K on Ta's site in amorphous TaB2, mean over sites; r2SCAN (remark: a learned potential made the glass); electrons lost by K according to Bader charge analysis 0.54 e; atomic volume of K from Bader analysis 12.1 Å³; m_K 0 Bohr magnetons; nearest-neighbour distance from K 2.43 angstrom
BaTiO3 (space group P4mm, No. 99), tetragonal perovskite structure, tensile loading in the [111] direction, all other stress components relaxed; r2SCAN (remark: in r2SCAN the structure is unstable, or nearly so, even before it's strained; the structure may change to another form before the highest stress); Ti-O bond length (most elongated bond of this type) under a tensile strain of 15% 2.703 angstrom; Ti-O bond length (most elongated bond of this type) under a tensile strain of 17.5% 2.795 angstrom
fluorinated monoclinic HfO2(-111), with 18.3 F per nm², after adding 6.1 HF per nm², one impact of a neutral 25 eV Ar atom, perpendicular impact, aimed 1.12 Å laterally from a H atom lying 2.2 Å beneath the top and 0.58 Å from an O atom 2.9 Å beneath the top, 0 K slab; r²SCAN molecular dynamics (remark: the total energy wasn't well conserved; one trajectory, not a mean); kinetic energy of the remaining atoms at the end of the simulation (375 fs) 6.78 eV; potential energy change at the end of the simulation (375 fs) 7.60 eV; final energy loss to the surrounding solid through damping after 375 fs 9.94 eV
gaseous MoBr2, name: molybdenum dibromide; binary-encounter-Bethe (BEB) theory on G0W0 levels//ωB97X-D3(BJ) (remark: not checked against measurements); total electron impact ionisation cross-section at 10 eV 0.222 Å²; total electron impact ionisation cross-section at 12 eV 1.28 Å²; total electron impact ionisation cross-section at 15 eV 4.07 Å²; total electron impact ionisation cross-section at 20 eV 7.73 Å²; total electron impact ionisation cross-section at 30 eV 11.8 Å²; total electron impact ionisation cross-section at 50 eV 14.4 Å²